Calculated properties

DFT-PBEsol run on monoclinic VNb2ZrN4 (space group No. 10), spins alternating (001) planes finished: D(E) averaged from about 0.4 eV below to about 0.4 eV above EF = 0.563 states/eV per atom, maximum spin magnetic moment on a single atom = 0.001 μ_B
DFT-r2SCAN run on tetragonal PtCo2W (space group No. 119), spins alternating (100) planes finished: D(E) averaged from about 0.4 eV below to about 0.4 eV above EF = 0.777 states/eV per atom, maximum spin magnetic moment on a single atom = 1.464 μ_B
DFT-r2SCAN run on HfMoSn2S8 (space group C2/m), +1.6% biaxial strain in the (001) plane finished: D(E) averaged from about 0.4 eV below to about 0.4 eV above EF = 0.440 states/eV per atom, strain energy = 3.305 meV/atom, ⟨σ∥⟩ (tension positive) = 1.481 GPa
SG4 run on Au3Ag6Sn2Bi (space group P3m1) finished: D(E) averaged from about 0.4 eV below to about 0.4 eV above EF = 0.312 states/eV per atom